Calculated properties

hydroxylated (-111) face of monoclinic-phase HfO<sub>2</sub> with singly coordinated OH at 2.3 nm⁻² and bridging OH at 2.3 nm⁻², band of the bend of OH bonded to two Hf (the higher in wavenumber of 2 such; one mode per cell) at the reacting site before the step O-MoF5* + H2O → O-MoF4(OH)* + HF (earlier: MoF6 binds at O-H and loses F as HF), 1.3 nm² cell; r²SCAN+rVV10 (remark: not checked against measurements; other bonds also changed, which the equation doesn't show); integrated IR absorption intensity per cell, polarised along the surface normal: 10 km/mol
zinc-blende BP [F-43m], Pd<sub>B</sub> center; r²SCAN with HSE06 band edges; lowest stable charge state: -1 e